Simulation summary

YLuTa2O8 in C2 | mBJ | calculated band gap 5.33 eV
gamma-Si3N4 in Fd-3m, at 8 GPa | PBE+D4 (remark: doubtful) | directional harmonic mean hole mass ⟨1/mh*⟩⁻¹ 0.772 mₑ
InBAsP in Pmn21, (001) plane strained biaxially by -0.8% | HSE06@PBE | calculated band gap 0.86 eV
ZnPbSTe in R3m | PET-OMAD-S (machine-learned potential) (remark: without LO-TO splitting) | highest Γ-point phonon frequency 187 1/cm